Simulation summary

1. low-cristobalite SiO2(101) carrying 4.9 single (Q³) SiOH groups per 100 Å², reaction O-Ti(C5H5)(NMe2)2* + NH3 → O-Ti(C5H5)(NH2)(NMe2)* + HNMe2 (co-reactant's ligand exchange; following O-H* + TiCp(NMe2)3 → O-Ti(C5H5)(NMe2)2* + HNMe2; the grafted Ti is bonded to one O of the surface), A_cell = 1.63 nm²: transition-state theory on HSE06-D3(BJ)//r²SCAN+rVV10 with a ωB97M-V cluster correction (remark: r2SCAN+rVV10 missed its lab check on barriers; a higher saddle may lie on the way) log10 k for the surface reaction of the adsorbed reactant (k in s⁻¹, 300 °C) 2.3, log10 k for the surface reaction of the adsorbed reactant (k in s⁻¹, 400 °C) 3.6